Calculated properties

The reaction O-H* + Hf(MeCp)2Me(OMe) → O-Hf(MeCp)2Me* + MeOH (Hf(MeCp)2Me(OMe) = methoxo(methyl)bis(methylcyclopentadienyl)hafnium) at a full inhibitor layer of butanethiol (bound by BuSH + OH* → C4H9S* + H2O; 3.3 per nm²) on amorphous HfO2 with 6.7×10¹⁴ OH/cm² (cell footprint 1.19 nm²) was studied in r2SCAN+rVV10 (remark: a surface atom is drawn up, over an unknown barrier; an unconfirmed saddle; one patch of a glass that a learned potential made), where its shorter forming-or-breaking H-O distance at the TS equals 1.10 Å, its longer of the two reacting H-O distances at the TS equals 1.34 Å, its shorter forming-or-breaking Hf-O distance at the TS equals 2.18 Å and its longer of the two reacting Hf-O distances at the TS equals 2.37 Å.
The reaction [CH2O3S]H* + RuO4 → [CH2O3S]ORuO2(OH)* at a full inhibitor layer of methanesulfonic acid (bound by MeSO3H + NH2* → CH3SO3* + NH3; 3.4 per nm²), less one molecule per cell, on non-crystalline Si3N4 with 4.3 surface NH2 and 4.3 surface NH per square nanometer (cell footprint 1.16 nm²) was studied in r2SCAN+rVV10 (remark: an unconfirmed saddle; one patch of a glass that a learned potential made; the slab has a lower form), where its dTS(H–O), reacting atoms equals 1.10 Å, its dTS(C–O), reacting atoms equals 2.13 Å and its dTS(C–H), reacting atoms equals 1.52 Å.
The reaction [C4H9O3P]H* + RuO4 → [C4H9O3P]ORuO2(OH)* at a full inhibitor layer of butylphosphonic acid (bound by BuPO3H2 + OH* → PC4H10O3* + H2O; 3.4 per nm²) on amorphous SiO2 with 4.1×10¹⁴ OH/cm² (cell footprint 1.45 nm²) was studied in r2SCAN+rVV10 (remark: one patch of a glass that a learned potential made; the slab has a lower form), where its dTS(H–O), reacting atoms equals 1.15 Å, its dTS(C–O), reacting atoms equals 2.44 Å and its dTS(C–H), reacting atoms equals 1.44 Å.
The reaction [CO2]H* + RuO4 → [CO2]ORuO2(OH)* at a full inhibitor layer of HCOOH (bound by HCOOH → CHO2* + ½ H2; 6.7 per nm²) on bare copper(111) (cell footprint 1.48 nm²) was studied in r2SCAN+rVV10, where its dTS(H–O), reacting atoms equals 1.15 Å, its dTS(C–O), reacting atoms equals 2.33 Å and its dTS(C–H), reacting atoms equals 1.41 Å.